| compound | space group | case | measured | functional | remark | calculated electronic band gap [eV] |
|---|---|---|---|---|---|---|
| NiSb$_4$Te$_7$ | P$\bar{3}$m1, #164 | under an applied pressure of 4 GPa | - | WC | - | 0.00 |
| Ag2In2GaSn3 | C222 | +2% biaxial strain in the (100) plane, other dimensions held | - | HSEsol | doubtful: it relaxed to a cell whose proportions differ from the given one's by over 8% | 0.00 |
| WNi$_5$Al$_4$ | P4/mmm, #123 | - | - | hybrid DFT (HSE06) | - | 0.00 |
| Nb2O5 | P-1 | at 8 GPa | Nb2O5 (U3O8 type) at ambient pressure: band gap 3.3 eV | GW (G0W0@HSE06) | - | 3.80 |
| ordered Al$_{0.5}$Ga$_{0.5}$ | R$\bar{3}$m, #166 | -1.5% biaxial strain parallel to (0001) | - | hybrid DFT (HSE06) | - | 0.00 |
| ordered Sc$_2$Te$_{0.75}$Se$_{2.25}$ | C2, #5 | - | - | hybrid DFT (HSE06) | - | 1.20 |
| Ba3Sc4O9 | R-3 | -1% biaxial strain in the (0001) plane | - | hybrid DFT (HSE06) | doubtful: the cell's symmetry or starting geometry may have kept it from a lower structure | 5.03 |
| Cd2PbSe2Te | P3m1 | - | - | DFT (r2SCAN) | - | 1.09 |
| C$_8$H$_6$Cl$_4$ | P$\bar{1}$, #2 | constrained to the C$_8$H$_6$Br$_4$ lattice | - | r2SCAN+D4 | - | 3.62 |
| As$_4$Se$_2$S$_3$ | C2/c, #15 | -2.4% [100] uniaxial strain | - | rev-vdW-DF2 | - | 0.51 |
| PbHg$_4$Te$_5$ | I$\bar{4}$m2, #119 | - | - | AM05 | - | 0.43 |
| Co$_2$Pb$_5$ | R$\bar{3}$m, #166 | - | - | DFT (r2SCAN) | - | 0.00 |